Calculations on GaIn2Cu3O6 [C2/m] with PBEsol yield an average distance d_avg from Ga to the 6 nearest atoms of 2.010 Å and an average distance d_avg from In to the 6 nearest atoms of 2.180 Å.